First-principles data

With HSE06 on r2SCAN geometries, we obtain for an O atom (bonded to 1 In and 2 Zn; to 1 In, 1 Ga and 2 Zn without the defect; 2.54 Å from the defect) at an O vacancy (charge 0; the missing O was bonded to 2 In, 1 Ga and 1 Zn; nearest metals Ga at 1.5 Å, Zn at 2.2 Å, In at 2.3 Å, In at 2.8 Å and Ga at 3.3 Å) in a-InGaZnO4 model prepared by cooling at 270 K/ps (remark: such values missed their lab check; a learned potential made the glass) a nuclear quadrupole coupling constant C_Q of ¹⁷O of -4.14 MHz. Calculations on an O atom (bonded to 1 In, 2 Ga and 1 Zn; 2.81 Å from the defect) at interstitial H (charge -1; as H on metal; nearest metals Zn at 1.6 Å, In at 1.9 Å, Ga at 2.8 Å, In at 2.9 Å and In at 2.9 Å) in amorphous oxide with a metal composition of In:Ga:Zn = 1:2:1 with LAK on r2SCAN geometries (remark: such values missed their lab check; a learned potential made the glass; usually not the lowest form at this charge; the sign means little, as η is near 1) yield a nuclear quadrupole coupling constant C_Q of ¹⁷O of -2.26 MHz. With LAK on r2SCAN geometries, we obtain for an O atom (bonded to 4 In; 2.82 Å from the defect) at interstitial H (charge -1; as H on metal; nearest metals Zn at 1.6 Å, In at 2.0 Å, In at 3.3 Å, Ga at 3.4 Å and In at 3.6 Å) in amorphous oxide with a metal composition of In:Ga:Zn = 2:2:1 (remark: such values missed their lab check; a learned potential made the glass; usually not the lowest form at this charge; includes a lasting rearrangement of the glass) a nuclear quadrupole coupling constant C_Q of ¹⁷O of 1.17 MHz. With DFT (r2SCAN), we obtain for an O atom (bonded to 1 In, 1 Ga and 1 Zn; 3.53 Å from the defect) at an O vacancy holding one H (charge -1; as H on metal; the missing O was bonded to 1 In, 1 Ga and 1 Zn; nearest metals In at 2.2 Å, In at 2.6 Å, Ga at 3.3 Å, Zn at 3.6 Å and Ga at 3.8 Å) in amorphous oxide with a metal composition of In:Ga:Zn = 2:1:1 (remark: such values missed their lab check; a learned potential made the glass; it may ionize in a larger cell; metals trap two of the electrons, and in HSE06 such forms are almost never as stable as charge +1; includes a lasting rearrangement of the glass) a nuclear quadrupole coupling constant C_Q of ¹⁷O of 4.28 MHz and an EFG asymmetry parameter η of 0.57. Calculations on an O atom (bonded to 2 In, 1 Ga and 1 Zn; 3.17 Å from the defect) at an O vacancy (charge 0; the missing O was bonded to 1 In, 1 Ga and 2 Zn; nearest metals Ga at 1.7 Å, Zn at 1.9 Å, Zn at 2.0 Å, In at 2.9 Å and Ga at 3.2 Å) in amorphous oxide with a metal composition of In:Ga:Zn = 4:2:3 with LAK on r2SCAN geometries (remark: such values missed their lab check; a learned potential made the glass) yield a nuclear quadrupole coupling constant C_Q of ¹⁷O of -3.90 MHz. With DFT (r2SCAN), we obtain for an O atom (bonded to 1 In and 2 Zn; 3.46 Å from the defect) at an O vacancy holding one H (charge -1; as H on metal; the missing O was bonded to 3 In; nearest metals In at 1.9 Å, In at 2.2 Å, In at 2.4 Å, In at 2.5 Å and Ga at 3.6 Å) in amorphous In-Ga-Zn oxide (In:Ga:Zn = 5:1:6) (remark: such values missed their lab check; a learned potential made the glass; it may ionize in a larger cell; metals trap two of the electrons, and in HSE06 such forms are almost never as stable as charge +1; includes a lasting rearrangement of the glass; the sign means little, as η is near 1) a nuclear quadrupole coupling constant C_Q of ¹⁷O of -3.23 MHz and an EFG asymmetry parameter η of 0.94. Calculations on an O atom (bonded to 3 In and 1 Ga; 3.06 Å from the defect) at an O vacancy holding two H (charge +2; as one H on metal and a hydroxyl; the missing O was bonded to 1 In and 2 Ga; nearest metals Ga at 1.6 Å, In at 2.1 Å, Ga at 2.7 Å, Ga at 3.0 Å and In at 3.2 Å) in amorphous In-Ga oxide (In:Ga = 1:1) with HSE06 on r2SCAN geometries (remark: such values missed their lab check; a learned potential made the glass) yield a nuclear quadrupole coupling constant C_Q of ¹⁷O of -4.18 MHz. Calculations on an O atom (bonded to 3 Ga; 2.75 Å from the defect) at an O vacancy holding two H (charge 0; as two H on metals; the missing O was bonded to 3 Ga; nearest metals Ga at 1.6 Å, Ga at 2.2 Å, Ga at 3.1 Å, Zn at 3.2 Å and Ga at 3.3 Å) in Ga-Zn-O in the amorphous phase (Ga:Zn at. ratio 2:1) with DFT (r2SCAN) (remark: such values missed their lab check; a learned potential made the glass) yield a nuclear quadrupole coupling constant C_Q of ¹⁷O of 5.53 MHz and an EFG asymmetry parameter η of 0.28. Calculations on an O atom (bonded to 3 In and 1 Ga; 2.97 Å from the defect) at an O vacancy holding one H (charge -1; as H on metal; the missing O was bonded to 3 In; nearest metals In at 1.5 Å, In at 2.2 Å, Ga at 2.5 Å, In at 2.7 Å and In at 3.5 Å) in amorphous In-Ga-Zn oxide (In:Ga:Zn = 3:1:2) with HSE06 on r2SCAN geometries (remark: such values missed their lab check; a learned potential made the glass; it may ionize in a larger cell; metals trap two of the electrons, and in HSE06 such forms are almost never as stable as charge +1; includes a lasting rearrangement of the glass) yield a nuclear quadrupole coupling constant C_Q of ¹⁷O of 2.89 MHz. Calculations on an O atom (bonded to 3 In and 1 Zn at 1.92 to 2.26 Å) in amorphous In-Zn oxide (In:Zn = 1:1) (defect-free, quenched sample 4) with LAK on r2SCAN geometries (remark: such values missed their lab check; a learned potential made the glass; the sign means little, as η is near 1) yield a nuclear quadrupole coupling constant C_Q of ¹⁷O of -1.58 MHz. With LAK on r2SCAN geometries, we obtain for an O atom (bonded to 1 Ga and 2 Zn; 2.69 Å from the defect) at an O vacancy holding two H (charge 0; as two H on metals; the missing O was bonded to 1 In and 3 Zn; nearest metals Zn at 1.9 Å, Zn at 2.1 Å, Zn at 2.3 Å, In at 2.6 Å and Zn at 3.1 Å) in amorphous oxide with a metal composition of In:Ga:Zn = 1:1:4 (remark: such values missed their lab check; a learned potential made the glass) a nuclear quadrupole coupling constant C_Q of ¹⁷O of 4.69 MHz. Calculations on an O atom (bonded to 1 In and 3 Zn; 2.81 Å from the defect) at interstitial H (charge -1; as a hydroxyl; nearest metals Zn at 2.3 Å, Zn at 2.3 Å, Zn at 2.4 Å, Zn at 2.5 Å and Zn at 2.7 Å) in In-Zn-O in the amorphous phase (In:Zn at. ratio 1:3) with LAK on r2SCAN geometries (remark: such values missed their lab check; a learned potential made the glass; it may ionize in a larger cell; metals trap two of the electrons, and in HSE06 such forms are almost never as stable as charge +1; includes a lasting rearrangement of the glass; the sign means little, as η is near 1) yield a nuclear quadrupole coupling constant C_Q of ¹⁷O of -2.73 MHz. With HSE06 on r2SCAN geometries, we obtain for an O atom (bonded to 4 In at 2.12 to 2.50 Å) in In-Ga-O in the amorphous phase (In:Ga at. ratio 3:1) (no defects, quench #3) (remark: such values missed their lab check; a learned potential made the glass) a nuclear quadrupole coupling constant C_Q of ¹⁷O of 3.19 MHz. With HSE06 on r2SCAN geometries, we obtain for an O atom (bonded to 3 Ga; 3.62 Å from the defect) at an O vacancy (charge 0; the missing O was bonded to 3 Ga; nearest metals Ga at 1.6 Å, Ga at 1.6 Å, Ga at 3.0 Å, Ga at 3.1 Å and Ga at 3.8 Å) in amorphous-phase Ga2O3 (remark: such values missed their lab check; a learned potential made the glass) a nuclear quadrupole coupling constant C_Q of ¹⁷O of 4.07 MHz. Calculations on an O atom (bonded to 4 In; 2.71 Å from the defect) at an O vacancy (charge +2; the missing O was bonded to 4 In; nearest metals In at 1.9 Å, In at 2.3 Å, In at 2.6 Å, In at 2.8 Å and In at 3.0 Å) in amorphous-phase In2O3 with LAK on r2SCAN geometries (remark: such values missed their lab check; a learned potential made the glass) yield a nuclear quadrupole coupling constant C_Q of ¹⁷O of 3.00 MHz. Calculations on an O atom (bonded to 3 In; 3.54 Å from the defect) at an O vacancy (charge +2; the missing O was bonded to 4 In; nearest metals In at 2.3 Å, In at 2.4 Å, In at 2.4 Å, In at 2.8 Å and In at 3.4 Å) in amorphous In-Ga-Zn oxide (In:Ga:Zn = 10:1:1) with DFT (r2SCAN) (remark: such values missed their lab check; a learned potential made the glass; the sign means little, as η is near 1) yield a nuclear quadrupole coupling constant C_Q of ¹⁷O of 2.50 MHz and an EFG asymmetry parameter η of 0.97. Calculations on an O atom (bonded to 1 In, 1 Ga and 2 Zn at 1.93 to 2.13 Å) in amorphous In-Ga-Zn oxide (In:Ga:Zn = 1:3:6) (defect-free, quenched sample 3) with r2SCAN with semicore states (remark: such values missed their lab check; a learned potential made the glass) yield a nuclear quadrupole coupling constant C_Q of ¹⁷O of 2.46 MHz. With DFT (r2SCAN), we obtain for an O atom (bonded to 3 In and 1 Zn; 3.21 Å from the defect) at an O vacancy holding one H (charge +1; as H on metal; the missing O was bonded to 3 In; nearest metals In at 2.0 Å, In at 2.1 Å, In at 2.2 Å, In at 3.2 Å and Ga at 3.6 Å) in amorphous oxide with a metal composition of In:Ga:Zn = 3:1:1 (remark: such values missed their lab check; a learned potential made the glass) a nuclear quadrupole coupling constant C_Q of ¹⁷O of 2.14 MHz and an EFG asymmetry parameter η of 0.14. With HSE06 on r2SCAN geometries, we obtain for an O atom (bonded to 2 Ga and 1 Zn; 2.91 Å from the defect) at interstitial H (charge -1; as H on metal; nearest metals Ga at 1.6 Å, Zn at 2.0 Å, Ga at 2.6 Å, Ga at 2.9 Å and Ga at 3.0 Å) in amorphous oxide with a metal composition of In:Ga:Zn = 1:3:2 (remark: such values missed their lab check; a learned potential made the glass; usually not the lowest form at this charge) a nuclear quadrupole coupling constant C_Q of ¹⁷O of 6.16 MHz. With DFT (r2SCAN), we obtain for an O atom (bonded to 2 In, 1 Ga and 1 Zn; 3.03 Å from the defect) at an O vacancy holding two H (charge 0; as two H on metals; the missing O was bonded to 1 In, 1 Ga and 2 Zn; nearest metals In at 1.9 Å, Zn at 2.4 Å, Zn at 2.4 Å, Ga at 2.7 Å and Zn at 3.4 Å) in amorphous oxide with a metal composition of In:Ga:Zn = 1:1:2 (remark: such values missed their lab check; a learned potential made the glass; includes a lasting rearrangement of the glass) a nuclear quadrupole coupling constant C_Q of ¹⁷O of -3.84 MHz and an EFG asymmetry parameter η of 0.43. Calculations on an O atom (bonded to 4 Zn; 3.41 Å from the defect) at interstitial H (charge -1; as H on metal; nearest metals Zn at 1.6 Å, Zn at 1.9 Å, Zn at 2.4 Å, Zn at 2.4 Å and Zn at 2.9 Å) in In-Zn-O in the amorphous phase (In:Zn at. ratio 1:5) with DFT (r2SCAN) (remark: such values missed their lab check; a learned potential made the glass; usually not the lowest form at this charge) yield a nuclear quadrupole coupling constant C_Q of ¹⁷O of 2.27 MHz and an EFG asymmetry parameter η of 0.76.